| Crystal | Symmetry | Functional | Electronic density of states N(E_F) with SO coupling [per eV per atom] |
|---|---|---|---|
| Zr5FeBi2 | Pbam | r²SCAN | 0.60 |